Computed values

optB86b-vdW predicts that Sn$_{2}$SiGe$_{3}$ (P3m1) has an electronic DOS in a window of about ±0.2 eV centered on the Fermi energy of 0.071 states/eV per atom. PBEsol predicts that Sc$_{2}$GeSe (R$\bar{3}$m) (lattice fixed to that of Sc$_{2}$GeS) has an electronic DOS in a window of about ±0.2 eV centered on the Fermi energy of 0.266 states/eV per atom, an average Fermi velocity of 5.062 10⁵ m/s, a direction-averaged Drude plasma frequency of 3.165 eV, an ω$_{p}$ (basal plane) of 3.381 eV, a c-axis Drude plasma frequency of 2.681 eV and a direction-averaged resistivity scaling figure of merit (ρ$_{0λ}$) of 27.60 10⁻¹⁶ Ω m². mBEEF gives In$_{2}$Al$_{3}$As$_{3}$Bi$_{2}$ (Imm2) an electronic DOS in a window of about ±0.2 eV centered on the Fermi energy of 0.065 states/eV per atom. HSE06 gives Hf$_{5}$BN$_{4}$ (I4/m) (under 3 GPa pressure) an electronic DOS in a window of about ±0.2 eV centered on the Fermi energy of 0.210 states/eV per atom. TM gives Ag2CuAsTe4 (I-4) an electronic DOS in a window of about ±0.2 eV centered on the Fermi energy of 0.252 states/eV per atom. HSE06 gives MgPtPd$_{2}$ (P4/mmm) an electronic DOS in a window of about ±0.2 eV centered on the Fermi energy of 0.628 states/eV per atom and an average Fermi velocity of 5.027 10⁵ m/s. r2SCAN gives Y$_{2}$NiZnSi$_{2}$ (Pmm2) (under 10 GPa pressure) (remark: doubtful: the cell's symmetry or starting geometry may have kept it from a lower structure) an electronic DOS in a window of about ±0.2 eV centered on the Fermi energy of 0.554 states/eV per atom. HISS gives GdAgO (P4/nmm) an electronic DOS in a window of about ±0.2 eV centered on the Fermi energy of 0.102 states/eV per atom, a degree of spin polarisation around E$_{F}$ of 21.11 %, a G$_{VRH}$ of 29.54 GPa, an isotropic Young's modulus in the Voigt–Reuss–Hill (VRH) scheme of 77.23 GPa, a C$_{11}$ of 131.3 GPa and a C$_{12}$ of 58.58 GPa. r2SCAN predicts that Ti$_{3}$Se$_{2}$S$_{4}$ (C2/m) (under 4 GPa pressure) has an electronic DOS in a window of about ±0.2 eV centered on the Fermi energy of 0.169 states/eV per atom. vdW-DF3-opt1 gives GaAs (P6$_{3}$/mmc) (lattice fixed to that of AlAs) an electronic DOS in a window of about ±0.2 eV centered on the Fermi energy of 0.412 states/eV per atom and an average Fermi velocity of 7.975 10⁵ m/s. HSE06 gives B2 CoFe (Pm$\bar{3}$m) (-1.2% (110) biaxial strain) an electronic DOS in a window of about ±0.2 eV centered on the Fermi energy of 0.133 states/eV per atom, a degree of spin polarisation around E$_{F}$ of 70.63 %, a maximum local spin moment of 3.326 μ_B, a strain energy of 3.948 meV/atom and an average in-plane stress (tensile positive) of -4.786 GPa. Measurements on unstrained CoFe (Pm-3m) find an ordered moment of 2.8 μB (for Fe, ordered alloy, approximate, neutron diffraction and magnetization). BLYP predicts that 1T-PdSe$_{2}$ (under 20 GPa pressure) has an electronic DOS in a window of about ±0.2 eV centered on the Fermi energy of 0.432 states/eV per atom and an average Fermi velocity of 6.159 10⁵ m/s. revTPSS predicts that niggliite (PtSn) (+0.75% (0001) biaxial strain) has an electronic DOS in a window of about ±0.2 eV centered on the Fermi energy of 0.357 states/eV per atom, an average Fermi velocity of 10.09 10⁵ m/s, a strain energy of 2.023 meV/atom and an average in-plane stress (tensile positive) of 2.029 GPa. HSE12s gives CuSnPTe (R3m) an electronic DOS in a window of about ±0.2 eV centered on the Fermi energy of 0.116 states/eV per atom. rSCAN gives ScLiZnAl (F$\bar{4}$3m) an electronic DOS in a window of about ±0.2 eV centered on the Fermi energy of 0.353 states/eV per atom and an average Fermi velocity of 6.191 10⁵ m/s. optB88-vdW gives ReMoSSe3 (P3m1) an electronic DOS in a window of about ±0.2 eV centered on the Fermi energy of 0.602 states/eV per atom. AM05 predicts that MnCu$_{5}$ (Cmmm) has an electronic DOS in a window of about ±0.2 eV centered on the Fermi energy of 0.436 states/eV per atom, a degree of spin polarisation around E$_{F}$ of -33.69 % and a maximum local spin moment of 3.549 μ_B. PBEsol gives BaFe2C2 (I4/mmm) an electronic DOS in a window of about ±0.2 eV centered on the Fermi energy of 0.659 states/eV per atom, a G$_{VRH}$ of 70.37 GPa, an isotropic Young's modulus in the Voigt–Reuss–Hill (VRH) scheme of 179.0 GPa, a C$_{11}$ of 292.8 GPa, a C$_{12}$ of 102.2 GPa and a C$_{13}$ of 64.24 GPa. TPSS gives Ta$_{7}$Mo (Cmmm) an electronic DOS in a window of about ±0.2 eV centered on the Fermi energy of 1.183 states/eV per atom. MGGAC predicts that RuAl (I4$_{1}$/amd) has an electronic DOS in a window of about ±0.2 eV centered on the Fermi energy of 0.801 states/eV per atom and an average Fermi velocity of 3.342 10⁵ m/s. mBEEF predicts that Ti3MoAl2 (P4/mmm) has an electronic DOS in a window of about ±0.2 eV centered on the Fermi energy of 0.566 states/eV per atom. HSE06 predicts that FeV (Pm$\bar{3}$m) (-3% (001) biaxial strain) (remark: doubtful) has an electronic DOS in a window of about ±0.2 eV centered on the Fermi energy of 0.424 states/eV per atom, a degree of spin polarisation around E$_{F}$ of 4.81 % and a maximum local spin moment of 2.923 μ_B. In experiments on unstrained FeV (CsCl type, ordered, Pm-3m), the ordered moment is 1.14 μB (for Fe, approximate, derived from sublattice moments of 80% ordered sample). LDA predicts that AgInSeTe (R3m) has an electronic DOS in a window of about ±0.2 eV centered on the Fermi energy of 0.074 states/eV per atom. HSE06 predicts that NiAl$_{4}$Sn (P4/mmm) has an electronic DOS in a window of about ±0.2 eV centered on the Fermi energy of 0.286 states/eV per atom. LDA predicts that Mo$_{2}$RuRh$_{3}$Si$_{2}$ (I4mm) (uniaxial strain ∥ [110]: -1.6%) has an electronic DOS in a window of about ±0.2 eV centered on the Fermi energy of 0.457 states/eV per atom. AM05 predicts that eta-AuSn$_{4}$ (Ccce) (-1.6% (010) biaxial strain) has an electronic DOS in a window of about ±0.2 eV centered on the Fermi energy of 0.429 states/eV per atom and an average in-plane stress (tensile positive) of -1.181 GPa. r2SCAN+D3(BJ) predicts that As$_{4}$Te$_{3}$ (R$\bar{3}$m) (under 1.5 GPa pressure) has an electronic DOS in a window of about ±0.2 eV centered on the Fermi energy of 0.096 states/eV per atom. r2SCAN+rVV10 gives MoAlO4 (Cmmm) an electronic DOS in a window of about ±0.2 eV centered on the Fermi energy of 0.203 states/eV per atom. PBEsol gives SrMgAl4 (P6/mmm) (on the lattice of SrMgGa4) an electronic DOS in a window of about ±0.2 eV centered on the Fermi energy of 0.452 states/eV per atom, a direction-averaged Drude plasma frequency of 6.178 eV, an ω$_{p}$ (basal plane) of 6.725 eV, a c-axis Drude plasma frequency of 4.904 eV, a direction-averaged resistivity scaling figure of merit (ρ$_{0λ}$) of 11.22 10⁻¹⁶ Ω m² and a basal-plane ρλ of 9.750 10⁻¹⁶ Ω m². r2SCAN+SOC gives BaPt$_{2}$P$_{4}$ (Immm) an electronic DOS in a window of about ±0.2 eV centered on the Fermi energy of 0.205 states/eV per atom. rev-vdW-DF2 gives Heusler ScPd2Sn (Fm-3m) (+3% uniaxial strain along [001]) an electronic DOS in a window of about ±0.2 eV centered on the Fermi energy of 0.516 states/eV per atom, an average Fermi velocity of 4.716 10⁵ m/s, a strain energy of 1.422 meV/atom and a uniaxial stress (tension positive) of 0.837 GPa. r2SCAN gives MgHfIrAl (F$\bar{4}$3m) an electronic DOS in a window of about ±0.2 eV centered on the Fermi energy of 0.176 states/eV per atom and an average Fermi velocity of 3.123 10⁵ m/s.